According to r2SCAN, ZnMnS2 in #156 has a mass density of 3.74 g/cm³ and a cohesive energy (E_coh) of 3.69 eV atom⁻¹.
At the PBE level, CrCoPt2 in P4/mmm shows a mass density of 15.04 g/cm³, an E_compound − E_competing phases of 33 meV/atom, a cohesive energy (E_coh) of 5.25 eV atom⁻¹ and a total density of states (TDOS) at EF of 1.05 per eV per atom.